DFT results

Compound	Symmetry	Functional	Heat of formation [eV atom⁻¹]
InGaAsSb	P-4m2	r²SCAN	-0.28